First-principles data

| crystal | space group | theory | result |
|---|---|---|---|
| NbFe<sub>3</sub>B<sub>2</sub> | Cmmm, No. 65 | DFT-r2SCAN | unscreened Drude plasma frequency ħω_p 4.11 eV; minimum unscreened plasma energy over polarizations 3.11 eV; lowest-energy plasmon 22.53 eV; α<sub>s</sub> (opaque sample) 41 %; daylight transmittance of a 10 nm film 21 %; hyperbolic spectral bandwidth Δ(ħω) 0.00 eV |
| U<sub>3</sub>Fe<sub>2</sub>Si<sub>7</sub> | Cmmm, No. 65 | DFT-r2SCAN | unscreened Drude plasma frequency ħω_p 1.61 eV; minimum unscreened plasma energy over polarizations 1.15 eV; lowest-energy plasmon 17.60 eV; α<sub>s</sub> (opaque sample) 46 %; daylight transmittance of a 10 nm film 20 %; hyperbolic spectral bandwidth Δ(ħω) 0.00 eV |
| Y<sub>6</sub>P<sub>3</sub>Se<sub>2</sub>S | C2/m, No. 12 | DFT-r2SCAN | unscreened Drude plasma frequency ħω_p 4.43 eV; minimum unscreened plasma energy over polarizations 3.84 eV; lowest-energy plasmon 1.82 eV; optical transparency window width ΔE above the plasmon 0.44 eV; α<sub>s</sub> (opaque sample) 53 %; daylight transmittance of a 10 nm film 81 % |
| Sb3O7 | Imma | DFT-r2SCAN | unscreened Drude plasma frequency ħω_p 1.89 eV; minimum unscreened plasma energy over polarizations 0.12 eV; lowest-energy plasmon 1.64 eV; optical transparency window width ΔE above the plasmon 0.98 eV; α<sub>s</sub> (opaque sample) 77 %; daylight transmittance of a 10 nm film 94 % |
| Ba<sub>2</sub>Rh<sub>3</sub>AgSn<sub>4</sub> | P-4m2, No. 115 | DFT-r2SCAN | unscreened Drude plasma frequency ħω_p 3.80 eV; minimum unscreened plasma energy over polarizations 2.30 eV; lowest-energy plasmon 11.19 eV; localized surface plasmon resonance quality factor −ε<sub>1</sub>/ε<sub>2</sub> at 633 nm 0.64; α<sub>s</sub> (opaque sample) 39 %; daylight transmittance of a 10 nm film 42 % |
| IrPtZn2 | P4/mmm | DFT-r2SCAN | unscreened Drude plasma frequency ħω_p 6.18 eV; minimum unscreened plasma energy over polarizations 5.78 eV; lowest-energy plasmon 19.57 eV; localized surface plasmon resonance quality factor −ε<sub>1</sub>/ε<sub>2</sub> at 633 nm 0.09; α<sub>s</sub> (opaque sample) 38 %; daylight transmittance of a 10 nm film 24 % |
| Y<sub>2</sub>Ni<sub>3</sub>RhAs<sub>4</sub> | P-4m2, No. 115 | DFT-r2SCAN | unscreened Drude plasma frequency ħω_p 3.53 eV; minimum unscreened plasma energy over polarizations 2.89 eV; lowest-energy plasmon 17.99 eV; α<sub>s</sub> (opaque sample) 44 %; daylight transmittance of a 10 nm film 26 %; hyperbolic spectral bandwidth Δ(ħω) 0.00 eV |
| Fe<sub>5</sub>Si | P4/mmm, No. 123 | DFT-r2SCAN | unscreened Drude plasma frequency ħω_p 4.63 eV; minimum unscreened plasma energy over polarizations 4.32 eV; lowest-energy plasmon 18.28 eV; localized surface plasmon resonance quality factor −ε<sub>1</sub>/ε<sub>2</sub> at 633 nm 0.21; α<sub>s</sub> (opaque sample) 39 %; daylight transmittance of a 10 nm film 24 % |
| CaScPdPt | F-43m | DFT-r2SCAN | unscreened Drude plasma frequency ħω_p 5.85 eV; lowest-energy plasmon 10.97 eV; localized surface plasmon resonance quality factor −ε<sub>1</sub>/ε<sub>2</sub> at 633 nm 0.65; α<sub>s</sub> (opaque sample) 35 %; daylight transmittance of a 10 nm film 41 %; ⟨ε<sub>2</sub>^inter⟩ (800–2500 nm) 25 |
| Zr<sub>6</sub>AgAu | I4/mmm, No. 139 | DFT-r2SCAN | unscreened Drude plasma frequency ħω_p 3.25 eV; minimum unscreened plasma energy over polarizations 2.83 eV; lowest-energy plasmon 14.17 eV; localized surface plasmon resonance quality factor −ε<sub>1</sub>/ε<sub>2</sub> at 633 nm 0.34; α<sub>s</sub> (opaque sample) 36 %; daylight transmittance of a 10 nm film 21 % |
| Hf6Os7Al16 | Fm-3m | DFT-r2SCAN | unscreened Drude plasma frequency ħω_p 2.14 eV; lowest-energy plasmon 19.84 eV; localized surface plasmon resonance quality factor −ε<sub>1</sub>/ε<sub>2</sub> at 633 nm 0.00; α<sub>s</sub> (opaque sample) 41 %; daylight transmittance of a 10 nm film 29 %; ⟨ε<sub>2</sub>^inter⟩ (800–2500 nm) 51 |
| ScPuSe<sub>2</sub> | R-3m, No. 166 | DFT-r2SCAN | unscreened Drude plasma frequency ħω_p 3.17 eV; minimum unscreened plasma energy over polarizations 2.31 eV; lowest-energy plasmon 16.99 eV; localized surface plasmon resonance quality factor −ε<sub>1</sub>/ε<sub>2</sub> at 633 nm 0.65; α<sub>s</sub> (opaque sample) 50 %; daylight transmittance of a 10 nm film 57 % |
| La<sub>2</sub>Pt<sub>3</sub>CuSb<sub>4</sub> | P-4m2, No. 115 | DFT-r2SCAN | unscreened Drude plasma frequency ħω_p 3.43 eV; minimum unscreened plasma energy over polarizations 2.53 eV; lowest-energy plasmon 14.46 eV; α<sub>s</sub> (opaque sample) 45 %; daylight transmittance of a 10 nm film 23 %; hyperbolic spectral bandwidth Δ(ħω) 0.00 eV |
| Ca<sub>3</sub>Ni<sub>4</sub>Si<sub>4</sub> | I-43m, No. 217 | DFT-r2SCAN | unscreened Drude plasma frequency ħω_p 3.12 eV; lowest-energy plasmon 15.74 eV; localized surface plasmon resonance quality factor −ε<sub>1</sub>/ε<sub>2</sub> at 633 nm 0.08; α<sub>s</sub> (opaque sample) 49 %; daylight transmittance of a 10 nm film 29 %; ⟨ε<sub>2</sub>^inter⟩ (800–2500 nm) 19 |
| ZrFe<sub>4</sub>Sn | F-43m, No. 216 | DFT-r2SCAN | unscreened Drude plasma frequency ħω_p 2.32 eV; lowest-energy plasmon 17.37 eV; localized surface plasmon resonance quality factor −ε<sub>1</sub>/ε<sub>2</sub> at 633 nm 0.10; α<sub>s</sub> (opaque sample) 41 %; daylight transmittance of a 10 nm film 18 %; ⟨ε<sub>2</sub>^inter⟩ (800–2500 nm) 39 |
| Ta<sub>2</sub>Ru<sub>3</sub>Ga | P4/mmm, No. 123 | DFT-r2SCAN | unscreened Drude plasma frequency ħω_p 3.80 eV; minimum unscreened plasma energy over polarizations 0.87 eV; lowest-energy plasmon 17.09 eV; α<sub>s</sub> (opaque sample) 46 %; daylight transmittance of a 10 nm film 17 %; hyperbolic spectral bandwidth Δ(ħω) 0.28 eV |
| La4P3Te | P63/mmc | r²SCAN+rVV10 | unscreened Drude plasma frequency ħω_p 2.46 eV; minimum unscreened plasma energy over polarizations 0.81 eV; lowest-energy plasmon 1.07 eV; onset of interband transitions 0.39 eV; optical transparency window width ΔE above the plasmon 0.00 eV; α<sub>s</sub> (opaque sample) 66 % |
| HfTaAl6 | P4/mmm | DFT-r2SCAN | unscreened Drude plasma frequency ħω_p 3.14 eV; minimum unscreened plasma energy over polarizations 2.70 eV; lowest-energy plasmon 17.38 eV; α<sub>s</sub> (opaque sample) 47 %; daylight transmittance of a 10 nm film 16 %; hyperbolic spectral bandwidth Δ(ħω) 0.00 eV |
| Ba<sub>2</sub>Rh<sub>3</sub>Ir<sub>2</sub>B<sub>4</sub> | Fmmm, No. 69 | DFT-r2SCAN | unscreened Drude plasma frequency ħω_p 3.00 eV; minimum unscreened plasma energy over polarizations 2.64 eV; lowest-energy plasmon 13.10 eV; α<sub>s</sub> (opaque sample) 52 %; daylight transmittance of a 10 nm film 29 %; hyperbolic spectral bandwidth Δ(ħω) 0.00 eV |
| Cu<sub>8</sub>Ag | I4/mmm, No. 139 | DFT-r2SCAN | unscreened Drude plasma frequency ħω_p 8.75 eV; minimum unscreened plasma energy over polarizations 8.46 eV; localized surface plasmon resonance quality factor −ε<sub>1</sub>/ε<sub>2</sub> at 633 nm 1.4; α<sub>s</sub> (opaque sample) 19 %; daylight transmittance of a 10 nm film 40 %; hyperbolic spectral bandwidth Δ(ħω) 0.00 eV |
| Ti<sub>2</sub>V<sub>2</sub>C<sub>3</sub> | C2/m, No. 12 | DFT-r2SCAN | unscreened Drude plasma frequency ħω_p 3.42 eV; minimum unscreened plasma energy over polarizations 2.68 eV; lowest-energy plasmon 12.53 eV; α<sub>s</sub> (opaque sample) 47 %; daylight transmittance of a 10 nm film 27 %; hyperbolic spectral bandwidth Δ(ħω) 0.00 eV |
| KPd<sub>2</sub>Bi<sub>2</sub> | C2/m, No. 12 | r²SCAN+rVV10 | unscreened Drude plasma frequency ħω_p 3.93 eV; minimum unscreened plasma energy over polarizations 3.23 eV; lowest-energy plasmon 10.82 eV; α<sub>s</sub> (opaque sample) 48 %; daylight transmittance of a 10 nm film 33 %; hyperbolic spectral bandwidth Δ(ħω) 0.00 eV |
| LaPtAu | C2/m, No. 12 | DFT-r2SCAN | unscreened Drude plasma frequency ħω_p 3.87 eV; minimum unscreened plasma energy over polarizations 3.25 eV; lowest-energy plasmon 10.88 eV; α<sub>s</sub> (opaque sample) 48 %; daylight transmittance of a 10 nm film 30 %; hyperbolic spectral bandwidth Δ(ħω) 0.00 eV |
| Ta<sub>2</sub>Nb<sub>3</sub>W<sub>3</sub> | Immm, No. 71 | DFT-r2SCAN | unscreened Drude plasma frequency ħω_p 6.91 eV; minimum unscreened plasma energy over polarizations 6.15 eV; lowest-energy plasmon 14.39 eV; localized surface plasmon resonance quality factor −ε<sub>1</sub>/ε<sub>2</sub> at 633 nm 0.11; α<sub>s</sub> (opaque sample) 34 %; daylight transmittance of a 10 nm film 21 % |
| Y2InB2 | Cmmm | DFT-r2SCAN | unscreened Drude plasma frequency ħω_p 4.65 eV; minimum unscreened plasma energy over polarizations 2.51 eV; lowest-energy plasmon 14.38 eV; localized surface plasmon resonance quality factor −ε<sub>1</sub>/ε<sub>2</sub> at 633 nm 0.22; α<sub>s</sub> (opaque sample) 43 %; daylight transmittance of a 10 nm film 30 % |
| Mg<sub>2</sub>Pt<sub>4</sub>Zn<sub>3</sub> | C2/m, No. 12 | DFT-r2SCAN | unscreened Drude plasma frequency ħω_p 5.98 eV; minimum unscreened plasma energy over polarizations 4.76 eV; lowest-energy plasmon 15.92 eV; localized surface plasmon resonance quality factor −ε<sub>1</sub>/ε<sub>2</sub> at 633 nm 0.42; α<sub>s</sub> (opaque sample) 33 %; daylight transmittance of a 10 nm film 28 % |
| Ta<sub>14</sub>NbSn | Cmmm, No. 65 | DFT-r2SCAN | unscreened Drude plasma frequency ħω_p 4.56 eV; minimum unscreened plasma energy over polarizations 3.63 eV; lowest-energy plasmon 21.15 eV; localized surface plasmon resonance quality factor −ε<sub>1</sub>/ε<sub>2</sub> at 633 nm 0.31; α<sub>s</sub> (opaque sample) 36 %; daylight transmittance of a 10 nm film 30 % |
| HfTiCu<sub>4</sub>Al<sub>2</sub> | P4/mmm, No. 123 | DFT-r2SCAN | unscreened Drude plasma frequency ħω_p 5.00 eV; minimum unscreened plasma energy over polarizations 4.92 eV; lowest-energy plasmon 15.55 eV; localized surface plasmon resonance quality factor −ε<sub>1</sub>/ε<sub>2</sub> at 633 nm 0.06; α<sub>s</sub> (opaque sample) 48 %; daylight transmittance of a 10 nm film 36 % |
| Ca<sub>5</sub>Pt<sub>2</sub>Au | I4/mcm, No. 140 | DFT-r2SCAN | unscreened Drude plasma frequency ħω_p 2.85 eV; minimum unscreened plasma energy over polarizations 2.73 eV; lowest-energy plasmon 10.26 eV; localized surface plasmon resonance quality factor −ε<sub>1</sub>/ε<sub>2</sub> at 633 nm 0.48; α<sub>s</sub> (opaque sample) 42 %; daylight transmittance of a 10 nm film 38 % |
| YbCr<sub>2</sub>Al<sub>20</sub> | Fd-3m, No. 227 | DFT-r2SCAN | unscreened Drude plasma frequency ħω_p 2.86 eV; lowest-energy plasmon 16.63 eV; localized surface plasmon resonance quality factor −ε<sub>1</sub>/ε<sub>2</sub> at 633 nm 0.41; α<sub>s</sub> (opaque sample) 28 %; daylight transmittance of a 10 nm film 13 %; ⟨ε<sub>2</sub>^inter⟩ (800–2500 nm) 88 |
| HfAgGa | P-6m2 | DFT-r2SCAN | unscreened Drude plasma frequency ħω_p 4.45 eV; minimum unscreened plasma energy over polarizations 3.72 eV; lowest-energy plasmon 13.66 eV; onset of interband transitions 0.62 eV; α<sub>s</sub> (opaque sample) 46 %; daylight transmittance of a 10 nm film 28 % |
| TaRuRhPt | Pmmm, No. 47 | DFT-r2SCAN | unscreened Drude plasma frequency ħω_p 5.24 eV; minimum unscreened plasma energy over polarizations 4.80 eV; lowest-energy plasmon 13.56 eV; α<sub>s</sub> (opaque sample) 39 %; daylight transmittance of a 10 nm film 8 %; hyperbolic spectral bandwidth Δ(ħω) 0.00 eV |